Calculated properties

At the r²SCAN level, Cu3GaNi in Cmcm shows a colour parameter L* of 82, a redness (a*) of 0.00, a b* value of 3 and a chroma in the CIE L*a*b* colour space of 3. At the r²SCAN level, GeNiSiZr2 in C2/m shows a mean atomic volume of 16 Å³/atom. At the r²SCAN level, Mg2Ni3Ge in R-3m shows a bulk modulus B of 132 GPa. According to r²SCAN, V5GeB2 in I4/mcm has a number of electrons in occupied 2p states per B atom of 2.7 and a DOS-weighted average of E − E_F over occupied B 2p states of -3.44 eV. At the r2SCAN+rVV10 level, Ca4NSbSe in Cmcm shows a mean atomic volume of 24 Å³/atom. At the r²SCAN level, LaB2C2 in I4/mcm shows a number of electrons in occupied 5d states per La atom of 1.7, a DOS-weighted average of E − E_F over occupied La 5d states of -4.05 eV, a number of electrons in occupied 4f states per La atom of 0.2, a DOS-weighted average of E − E_F over occupied La 4f states of -2.54 eV, a number of electrons in occupied 2p states per B atom of 2.2 and a number of electrons in occupied 2p states per C atom of 3.3. At the r2SCAN+rVV10 level, RbTlO in C2/m shows a number of electrons in occupied 4p states per Rb atom of 5.9, a rubidium 4p band centre (filled states only, valence band top at zero) of -11.06 eV, a number of electrons in occupied 6s states per Tl atom of 1.5, a thallium 6s band centre (filled states only, valence band top at zero) of -4.45 eV, a number of electrons in occupied 6p states per Tl atom of 1.1 and a thallium 6p band centre (filled states only, valence band top at zero) of -1.88 eV. According to r²SCAN, Ba4YZn5 in P4/mmm has a C11 of 46.2 GPa, a C12 of 19.3 GPa, a C13 of 18.1 GPa, a C33 of 50.2 GPa, a C44 of 19.1 GPa and a C66 of 25.3 GPa. At the r²SCAN level, La3O14PrZr4 in R-3m shows a conduction-band effective mass of 1.20 m₀. According to r2SCAN+rVV10, EuRaTe2 in R-3m has a μ_0M_s of 0.50 T and a DOS spin polarization at E_F of 98 %. According to r²SCAN, Ag2InSr3 in P4/mmm has a number of electrons in occupied 4d states per Ag atom of 9.9, a DOS-weighted average of E − E_F over occupied Ag 4d states of -4.83 eV, a number of electrons in occupied 5s states per In atom of 1.6, a DOS-weighted average of E − E_F over occupied In 5s states of -5.06 eV, a number of electrons in occupied 5p states per In atom of 2.9 and a DOS-weighted average of E − E_F over occupied In 5p states of -1.07 eV. At the r2SCAN+U level, F5FeSr in P21/c shows a mean Bader charge on strontium atoms of 1.75 e, a mean Bader charge on iron atoms of 2.15 e and a mean Bader charge on fluorine atoms of -0.78 e.